harmonic transition-state theory on r2SCAN+rVV10//rev-vdW-DF2 run on reaction Ir(acac)3* + H* → Ir(acac)2* + Hacac* on Ir(211) precovered with 5.5 H per nm², 1.82 nm² cell, Hacac: acetylacetone (enol), acac: acetylacetonate (remark: the same calculation in rev-vdW-DF2 missed its lab check on clean surfaces' barriers; the barrier may be too high, as the path starts above the reactants' lowest state; the path may rise further; only an estimate, as no saddle converged; may be too fast, as any rise to the separated fragments isn't counted) finished: 200 °C forward rate constant per site at unit coverages, log10(k/s⁻¹) = -11.9, 300 °C forward rate constant per site at unit coverages, log10(k/s⁻¹) = -7.8, 400 °C forward rate constant per site at unit coverages, log10(k/s⁻¹) = -4.9